DFT results

The (10-10) surface of YNiSn (space group P-62m) (18.7 Å film) was studied in r2SCAN meta-GGA, where its average nearest-neighbor distance equals 2.747 angstrom, its film thickness measured between the outermost atomic centers equals 17.38 angstrom and its smallest interatomic separation equals 2.609 angstrom. The (001) facet of LaPdIn$_{2}$ (space group Cmcm, No. 63) (7.5-Å-thick slab) was studied in HSE06 hybrid DFT, where its density of states N(E) averaged over approximately E$_{F}$ ± 0.2 eV equals 0.650 states/eV per atom. Within GGA-PBEsol, the (100) surface of SrMnNiGe2 (space group I-4m2) (8.3 Å film) is found to have a net spin moment of 0.59 μ_B/atom. Ca4PBr5 (space group C2/m) was studied in DD-r2SCANH, where its calculated largest gap near E$_{F}$ equals 4.090 eV and its calculated E$_{LUMO}$ − E$_{HOMO}$ equals 4.090 eV. The (001) facet of Ni$_{8}$Sb (space group I4/mmm, No. 139) (7.2-Å-thick slab) was studied in r2SCAN meta-GGA, where its density of states N(E) averaged over approximately E$_{F}$ ± 0.2 eV equals 1.098 states/eV per atom, its spin polarisation near the Fermi level equals -58.89 % and its largest on-site spin moment equals 0.667 μB. Y$_{4}$PtGa$_{12}$ (space group Im$\bar{3}$m, No. 229) was studied in BEEF-vdW, where its density of states N(E) averaged over approximately E$_{F}$ ± 0.4 eV equals 0.256 states/eV per atom. Bi substituting for Te (3-fold site) in RuFeTe4 (space group P2/m) (1 in 16) was studied in HSE06 hybrid DFT, where its calculated largest gap near E$_{F}$ equals 0.680 eV and its calculated E$_{LUMO}$ − E$_{HOMO}$ equals 0.000 eV. A neutral S-on-Se antisite defect (S$_{\mathrm{Se}}$) in a sheet of SnSSe (24-atom supercell, referenced to the pure elements) was studied in HSE06 hybrid DFT, where its ΔE$_{f}$ equals -0.06 eV. Within r2SCAN meta-GGA, Au$_{2}$AgZn (space group P4/mmm, No. 123) is found to have an E$_{form}$ of -0.16 eV atom⁻¹. Within MACE-MPA-0 (machine-learned potential), MnFe$_{5}$Ni$_{4}$ (space group P4/mmm, No. 123) is found to have a G$_{Hill}$ of 68.08 GPa, an aggregate Young's modulus Y (VRH) of 177.4 GPa, a C$_{11}$ of 263.9 GPa, a C$_{12}$ of 36.71 GPa, a C$_{13}$ of 128.2 GPa and a C$_{33}$ of 264.8 GPa. Pb incorporated on the As sublattice (Pb$_{\mathrm{As}}$) in Pd$_{7}$CuAs$_{2}$ (space group I4/mmm, No. 139) (substitution level 1/6) was studied in GGA-PBEsol (remark: doubtful: it relaxed to a cell whose proportions differ from the given one's by over 8%), where its density of states N(E) averaged over approximately E$_{F}$ ± 0.4 eV equals 0.494 states/eV per atom. The (100) facet of Fe$_{4}$ZnGa (space group C2/m, No. 12) (14.0-Å-thick slab) was studied in HSE06 hybrid DFT, where its net spin moment equals 1.80 μ_B/atom. Within PBEsol+SOC, the (010) facet of iron(II) diphosphate (space group C2/m, No. 12) (4.0-Å-thick slab) is found to have a net spin moment of 0.73 μ_B/atom. Within AM05, MgTl$_{2}$SiTeSe$_{3}$ (space group Cm, No. 8) is found to have an E$_{form}$ of -0.60 eV atom⁻¹. Within GAM, Sr incorporated on the Lu sublattice (Sr$_{\mathrm{Lu}}$) in M'-type lutetium orthotantalate (substitution level 1/4) is found to have a calculated largest gap near E$_{F}$ of 4.204 eV and a calculated E$_{LUMO}$ − E$_{HOMO}$ of 0.000 eV. Within r2SCAN+SOC, the (010) facet of HfTi$_{2}$N$_{2}$ (space group Immm, No. 71) (8.2-Å-thick slab) (remark: doubtful: it includes the strain energy of another functional's geometry) is found to have a surface energy per unit area of 1.94 J m⁻². A neutral native Ti interstitial (Ti$_{\mathrm{i}}$) in Nb$_{3}$TiC$_{2}$Ge$_{2}$ (space group P3m1, No. 156) (calculated in a cell of 32 atoms) was studied in r2SCAN meta-GGA, where its density of states N(E) averaged over approximately E$_{F}$ ± 0.4 eV equals 0.421 states/eV per atom. S incorporated on the O sublattice (S$_{\mathrm{O}}$) (site 1 of 2) in NaMn$_{3}$O$_{6}$ (space group C2/m, No. 12) (substitution level 1/18) was studied in r2SCAN meta-GGA, where its total spin magnetic moment of the cell equals 24 μB and its largest on-site spin moment equals 2.467 μB. Within r2SCAN meta-GGA, the (110) surface of CrRh (space group P4/mmm) (7.4 Å film) is found to have an average nearest-neighbor distance of 2.610 angstrom, a film thickness measured between the outermost atomic centers of 6.278 angstrom and a smallest interatomic separation of 2.605 angstrom. Within rVV10, Ni incorporated on the Hf sublattice (Ni$_{\mathrm{Hf}}$) in 1T-hafnium(IV) telluride (substitution level 1/9) is found to have a substitution energy E$_{sub}$ of 2.80 eV. The (100) surface of TaNbIn (space group I4mm) (3.5 Å film) was studied in HSE06 hybrid DFT (remark: doubtful: it includes the strain energy of another functional's geometry), where its surface energy per unit area equals 2.19 J m⁻². Sr$_{2}$HgPd$_{4}$Sb$_{3}$ (space group P$\bar{4}$m2, No. 115) was studied in GGA-PBEsol, where its density of states N(E) averaged over approximately E$_{F}$ ± 0.4 eV equals 0.456 states/eV per atom. The (11$\bar{2}$0) facet of Cd$_{2}$Zn$_{3}$S$_{2}$Se$_{3}$ (space group R3m, No. 160) (8.0-Å-thick slab) was studied in r2SCAN meta-GGA, where its electron affinity equals 3.87 eV. MoSi2-type OsAl$_{2}$ was studied in SevenNet-0 (machine-learned potential), where its E$_{form}$ equals -0.58 eV atom⁻¹. Nb$_{2}$Rh$_{2}$AsP (space group P2$_{1}$/m, No. 11) was studied in optB86b-vdW (remark: doubtful: it includes the strain energy of another functional's geometry), where its E$_{form}$ equals -0.73 eV atom⁻¹. Within GGA-PBEsol, Pb incorporated on the In sublattice (Pb$_{\mathrm{In}}$) in rock-salt indium(II) telluride (substitution level 1/16) is found to have a substitution energy E$_{sub}$ of 0.04 eV. A (001)-cut slab of RbNaCdO$_{2}$ (≈7-Å-thick layer with the outermost Rb substituted by K, indices in the ordered crystal's lattice basis) was studied in HLE17, where its calculated smallest direct gap equals 2.198 eV. Within r2SCAN+D4, Sr$_{2}$OSe (space group Cmcm, No. 63) (remark: doubtful: it includes the strain energy of another functional's geometry) is found to have an E$_{form}$ of -2.58 eV atom⁻¹. A (11$\bar{2}$0)-cut slab of Rb$_{3}$HCl$_{2}$ (roughly 9 Å in thickness, a {110} face of the cubic parent, outermost rubidium substituted with cesium) was studied in r2SCAN meta-GGA, where its electron affinity equals 0.52 eV. A sheet of ZrSnS3Se (space group Pmn21) (5 layers) was studied in r2SCAN+D3(BJ)-ATM (remark: doubtful), where its electron affinity equals 6.17 eV. Within rSCAN, Ta3VFe4P4 (space group Pm) is found to have a density of states N(E) averaged over approximately E$_{F}$ ± 0.4 eV of 0.462 states/eV per atom. Within r2SCAN meta-GGA, the (11$\bar{2}$0) facet of PdPbF$_{6}$ (space group R$\bar{3}$m, No. 166) (11.0-Å-thick slab) is found to have a surface energy per unit area of 0.22 J m⁻².